Compound & Space group & Case & Theory & Remark & Result \\
\hline
Cu3NbSeS3 & R3m & at 600 K & r2SCAN & - & heat-carrier mean free path (median) 36 nm; median speed of heat-carrying phonons 2.3 km s⁻¹; median phonon lifetime (heat-carrying modes) 14 ps \\
ordered Hg0.5Cd0.5Te & P-4m2 & electrons & r2SCAN+SOC & The undoped crystal's own electrons and holes change the coefficient by 10 μV/K or more up to 10¹⁸ per cm³ at 600 K and up to 10¹⁹ at 900 K, and the second set's often at heavier doping and lower temperature too. Those values hang on the gap, and on giving electrons and holes the same relaxation time. r2SCAN usually makes a gap too narrow. HSE06 gives these bands a gap of 0.45 eV & Seebeck coefficient at 600 K and a carrier concentration of 1e+18 cm⁻³ -107 μV/K; Seebeck coefficient at 600 K and a carrier concentration of 1e+19 cm⁻³ -77 μV/K \\
SiAs4Se8 & F-43m & holes & r2SCAN+SOC & The undoped crystal's own electrons and holes change the coefficient by 10 μV/K or more up to 10¹⁸ per cm³ at 600 K and up to 10¹⁹ at 900 K, and the second set's often at heavier doping and lower temperature too. Those values, of which some even have their sign reversed, hang on the gap, and on giving electrons and holes the same relaxation time. r2SCAN usually makes a gap too narrow. HSE06 gives these bands a gap of 0.98 eV & Seebeck coefficient at 300 K and a carrier concentration of 1e+18 cm⁻³ 576 μV/K; Seebeck coefficient at 300 K and a carrier concentration of 1e+19 cm⁻³ 380 μV/K; Seebeck coefficient at 300 K and a carrier concentration of 1e+20 cm⁻³ 200 μV/K; Seebeck coefficient at 300 K and a carrier concentration of 1e+21 cm⁻³ 58 μV/K \\
trirutile magnesium ditantalate & - & at 300 K & r2SCAN & - & third-order force as a percentage of the second-order force for classical thermal displacements 14; Γ_4ph as a percentage of Γ_total for heat-carrying phonons 13; tunnelling contribution as a percentage of thermal conductivity 8 \\
Mg2Si2AsP3 & C2 & - & r2SCAN & - & mean on-site force constant Φ_ii of Mg 99 N/m; mean on-site force constant Φ_ii of Si 233 N/m; mean on-site force constant Φ_ii of As 173 N/m; mean on-site force constant Φ_ii of P 186 N/m \\
antifluorite dimagnesium stannide & - & at 300 K & r2SCAN & - & heat-carrier mean free path (median) 32 nm; median speed of heat-carrying phonons 2.4 km s⁻¹; median phonon lifetime (heat-carrying modes) 14 ps \\
half-Heusler ZrCoBi & - & - & r2SCAN & - & nearest-neighbour Co–Bi distance 2.68 angstrom; nearest-neighbour Zr–Co distance 2.68 angstrom \\
BaLaAuSeS2 & Cmcm & electrons & HSE06+SOC & - & Seebeck coefficient at 300 K and a carrier concentration of 1e+18 cm⁻³ -527 μV/K; Seebeck coefficient at 300 K and a carrier concentration of 1e+19 cm⁻³ -330 μV/K; Seebeck coefficient at 300 K and a carrier concentration of 1e+20 cm⁻³ -142 μV/K; Seebeck coefficient at 300 K and a carrier concentration of 1e+21 cm⁻³ -45 μV/K \\